Crystal & Space group & Method & Phonon contribution to the Helmholtz free energy (T = 50 K) [meV atom⁻¹] & Phonon contribution to the Helmholtz free energy (T = 100 K) [meV atom⁻¹] & Phonon contribution to the Helmholtz free energy (T = 200 K) [meV atom⁻¹] & Phonon contribution to the Helmholtz free energy (T = 298 K) [meV atom⁻¹] & Phonon contribution to the Helmholtz free energy (T = 600 K) [meV atom⁻¹] & Phonon contribution to the Helmholtz free energy (T = 1000 K) [meV atom⁻¹] \\
\hline
BaInP & Pnma & r2SCAN+rVV10 & 24 & 18 & -7 & -43 & -198 & -462 \\
Se$_{3}$Sr$_{4}$Te & P2/c, no. 13 & r2SCAN+rVV10 & 20 & 14 & -12 & -49 & -210 & -482 \\
InO & I4/mmm, no. 139 & r2SCAN & 52 & 49 & 36 & 14 & -91 & -288 \\
AgAlSSe & Cc, no. 9 & r2SCAN & 36 & 31 & 10 & -21 & -158 & -397 \\
Ca3ZrSi2O9 & P21/c & r2SCAN & 77 & 76 & 68 & 53 & -27 & -187 \\
Sr2ThH8 & Immm & r2SCAN & 125 & 123 & 116 & 104 & 45 & -80 \\
Ru2TiGe & Fm-3m & r2SCAN & 39 & 37 & 24 & 1 & -112 & -321 \\
LiGeTaO5 & P21/c & r2SCAN & 74 & 72 & 64 & 48 & -34 & -197 \\